Computed values

Calculations on a La10Si8O3(10-10) (P6/mmm)/barium titanate (210) (P4mm) stack with r2SCAN+rVV10 with HSE06 band edges (remark: this method failed a lab check: a barrier's change between two metals on one substrate) yield an n-type SBH of 0.0473 eV and a p-type SBH of 3.24 eV.